With PBE, we obtain for Hf₃ZrO₈ (hafnium zirconium oxide) (space group P4̄m2) (-0.5% (100) biaxial strain) an E(ε) − E(0) of 0.552 meV per atom and an average in-plane stress (tensile positive) of -1.348 GPa. With HSE06@PBE, we obtain for LiF (space group Fm-3m) a calculated bandgap energy of 11.04 eV. Experimentally, LiF (Fm-3m) has a band gap of 13.7 eV (single crystal, optical absorption). With r²SCAN, we obtain for Mg₃ZnO₄ (magnesium zinc oxide) (space group Pm3̄m) (remark: doubtful: it includes the strain energy of another functional's geometry) an E − E(Cmmm) of -1.48 meV per atom. With SCAN, we obtain for wurtzite SiC (remark: doubtful: it includes the strain energy of another functional's geometry) an E − E(R3m) of 5.07 meV per atom.